crystal	symmetry	system	theory	result
KScHf2O6	Amm2	-	MACE-MPA-0 (machine-learned potential)	average volume per atom 14 Å3/atom
InGa2N3	Imm2	at p = 1 GPa	DFT (PBEsol)	speed of sound (shear waves, polycrystal) 3.577 km s⁻¹; elastic-constant Debye temperature TD 511.4 K